| formula | symmetry | theory | result |
|---|---|---|---|
| ZnCd3Zr4Bi4 | I4mm | PBEsol | elastic stiffness constant C33 132.4 GPa; elastic stiffness constant C44 26.06 GPa; Poisson's ratio (Voigt–Reuss–Hill average) 0.313; aggregate compressional wave velocity VP 3.476 km/s; aggregate shear-wave velocity VS 1.812 km/s; θD^el 209.7 K |
| MgAs2 | I4122 | HSE12s | elastic stiffness constant C33 90.17 GPa; elastic stiffness constant C44 27.71 GPa; Poisson's ratio (Voigt–Reuss–Hill average) 0.286 |